Simulation summary

r²SCAN with HSE06 band edges run on La3BO3N2 [Pnma] finished: n type limit below conduction band = -0.17 eV
r²SCAN with HSE06 band edges run on LaNbO4 [I41/a] finished: n type limit below conduction band = 0.77 eV